Compound  Space group  System  Theory  Result
sulvanite copper niobium sulfide  -  fluorine substituting for sulfur  r2SCAN with HSE06 band edges  E_ZPL (hole capture, initial charge 0) 1.75 eV; reorganisation energy λ for hole capture by a centre of charge 0 0.30 eV; mean phonon energy ħω for hole capture at q = 0 29 meV; lower bound on the Huang–Rhys factor S for hole capture in charge state 0 10.4; classical energy barrier for hole capture by multiphonon emission at charge 0 1.75 eV; emission peak energy for radiative hole capture in charge state 0 1.45 eV
AuLaSrTe2S(130) slab  #63  top layer Au, then S, from the bulk band edges  DFT-HSE06  electron affinity χ 3.20 eV